Computed values

With MACE-MPA-0 (machine-learned potential), we obtain for orthorhombic IrTi [Cmmm] an energy of formation of -0.9 eV/atom.
With PET-MAD-S 1.6 (machine-learned potential), we obtain for CsYSeTe [R3m] an energy of formation of -1.8 eV/atom.